* niobium manganese germanide (Nb2Mn3Ge) [P63/mmc], tantalum dopant on a niobium site (Ta_Nb), site fraction 1/12: PBEsol+DMFT largest lasting moment of a d shell in the paramagnet 1.322 μB, largest instantaneous moment of a d shell 2.376 μB